Calculated properties

HISS gives a near-interface oxygen interstitial in SiO2/4H-SiC(11-20) (within amorphous SiO2, 0.6 Å off interface 1, attached to 2 Si in charge state q = +2, to 2 Si in charge state q = -2) (remark: one site in one model; the defect moves or rebonds away from this site; the same calculation in HSE06 missed its lab check) an ε(+2/0) − E_VBM, 4H-SiC of 1.29 eV.
r2SCAN predicts that a Si dangling bond with three C back-bonds where P replaces the Si, near an Al2O3/4H-SiC(0001) interface (0.9 Å deep in 4H-SiC, interface 1, Si-face (0001) 4H-SiC/Al2O3) (remark: one site in one model; the same calculation in HSE06 missed its lab check) has an ε(+1/0) − E_VBM, 4H-SiC of 0.29 eV.